Simulation summary

Q: What does transition-state theory on HSE06-D3(BJ)//r2SCAN+rVV10 give for the reaction SiH2Cl2(g) → SiH2Cl* + Cl* (dissociative adsorption; the two halves go to the two atoms of one dimer) at whichever two nearby dimer atoms give the lowest path (bare Si and bare Si) on adsorbate-free Si(001)-(2×1) strained biaxially by +1.5% in the surface plane (2.44 nm² cell) (remark: r2SCAN+rVV10 missed its lab check on barriers; a barrierless path may exist)?
A: The log₁₀ of the rate of crossing the barrier from the gas, per free site, in s⁻¹, at p = 1 Torr and T = 400 °C is 3.9, the log₁₀ of the rate of crossing the barrier from the gas, per free site, in s⁻¹, at p = 1 Torr and T = 600 °C is 3.4, the log₁₀ of the rate of crossing the barrier from the gas, per free site, in s⁻¹, at p = 1 Torr and T = 800 °C is 3.1, the log₁₀ of the rate of crossing the barrier from the gas, per free site, in s⁻¹, at p = 1 Torr and T = 1000 °C is 2.9, the common logarithm of the rate constant in s⁻¹ for the adsorbed reactant to cross the barrier at 400 °C is 11.2 and the common logarithm of the rate constant in s⁻¹ for the adsorbed reactant to cross the barrier at 600 °C is 11.4.